Calculated properties

At the PW6B95-D3(BJ)//ωB97X-D3(BJ) level, the metathesis reaction SiH₃F + BH₃ → SiH₄ + BH₂F in the gas phase (remark: not checked against measurements) shows a ΔH‡ (298 K, singlet path, vs. separated reactants) of 34.4 kJ/mol. At the PBEsol ΔSCF on r²SCAN+rVV10 geometries level, a C atom (bonded to 2 H, C and Al, and to Hf of the surface) of intact adsorbed AlEt3 on clean (001) face of HfO₂ in the monoclinic phase (adsorption density 0.95 nm⁻²) (remark: not checked against measurements; the surface is metastable, as it has a lower form; at best metastable, as a reacted form is lower) shows a ΔBE(C 1s) vs. C bonded to 2 H, C and Al in AlEt3(g) of -0.05 eV. According to r²SCAN ΔSCF on HSE06+D3(BJ) geometries, an Al atom (bonded to 3 O at 1.68 to 1.92 Å and 1 F at 1.77 Å; bonded to the added F; 2.5 Å into the amorphous Al2O3 from the interface) at an O dangling bond (backed by two Al) with F in place of the O (charge 0; 2.0 Å into the amorphous Al2O3 from the interface) in a stack of a-Al₂O₃ on monolayer MoS₂ (remark: atoms' shifts narrowly missed their lab check; one small model of the interface; the frozen core made Al's shifts 12% off in test molecules) has an Al 2p core-level shift (CLS) referenced to the same atom in the defect-free cell of 0.30 eV. According to DD-r²SCAN, the B_Si–N_Si complex in silicon (Si) (total magnetic moment 0 μB for q = 0 and 1 μB for q = -1) has a mass-weighted displacement ΔQ between charge states 0 and -1 of 0.73 amu^½ Å and a largest single-atom relaxation between charge states 0 and -1 of 0.08 Å. According to PBEsol on HSE06 geometries, the Ge_Y–Hf_Y complex in cubic yttrium oxide (charge -1, spin 1/2, on the Y site with 6 O at a mean 2.28 Å and the Y site with 6 O at a mean 2.28 Å, about C1 symmetry, nucleus: Y with 6 O at 2.27 to 2.33 Å, 3.3 Å from the atom with the most spin) has an atomic spin population (Voronoi partitioning) of 0.065 electrons. According to r²SCAN, anatase TiO₂:Cl (I41/amd) with Cl_O on 0.781% of O sites, 4.6×10²⁰ cm⁻³ (neutral dopant superlattice, lattice fixed at the undoped r2SCAN value, Cs site, without SOC) (remark: not checked against measurements; another form is close in energy, and other methods may prefer it) has a Fermi energy EF above the conduction-band minimum (CBM) of 0.204 eV. At the PBEsol on HSE06 geometries level, F on O's site next to Y on Hf's site in HfSiO4 (I41/amd) (charge -1, spin 1/2, about Cs symmetry, nucleus: F with 1 Si at 1.95 Å, 1 Hf at 2.34 Å and 1 Y at 2.34 Å, part of the defect, 1.95 Å from the atom with the most spin) (remark: this charge is never the stable one) shows an atomic spin population (Voronoi partitioning) of 0.000 electrons. At the CCSD(T)//ωB97X-D3(BJ) level, the gas-phase dissociative electron attachment e⁻ + AuCl(PMe3) → AuCl⁻ + PMe3 (remark: not checked against measurements) shows a 0 K thermochemical threshold energy of 0.98 eV. According to r²SCAN+rVV10, the reaction Cl* + H* → HCl(g) (recombinative desorption) at an adatom and the nearest rest atom (N-H and In-Cl) on otherwise H-covered InN(0001)-2×2 with N adatoms (1.30 nm² cell) (remark: not checked against measurements; a structure isn't fully relaxed) has a reaction energy with products at infinite separation of 4.31 eV. At the r²SCAN+rVV10 level, rock-salt CaO with 1 Be for Ca in 16 formula units (stress-free, space group R3m) (remark: not checked against measurements) shows an ECN of Be of 3, a maximum Be displacement from the ideal position of 1.04 Å and a maximum O displacement from the ideal position of 0.34 Å. According to rev-vdW-DF2, 6-layer WS₂ stacked AbA BcB CaC BcB CaC AbA from bottom to top (stacking order: bottom → top, anions: uppercase) (remark: not checked against measurements) has an in-plane lattice parameter a constrained to the monolayer value of 3.170 Å, a potential step (top vacuum minus bottom vacuum) of -183.1 mV and an OOP 2D polarization (positive when pointing up) of -1.621 pC/m. According to r²SCAN, an O atom (bonded to 3 In at 2.06 to 2.12 Å) (the higher in coupling of 2 such) in amorphous In2O3 (defect-free, quenched sample 6) (remark: such values missed their lab check; a learned potential made the glass) has a ¹⁷O quadrupole coupling C_Q (eQV_zz/h) of 5.86 MHz and an electric field gradient asymmetry parameter of 0.38.